Ta2O5 (ditantalum pentoxide) (Cmmm); GGA-PBEsol; E − E(Pmm2) -29.72 meV per atom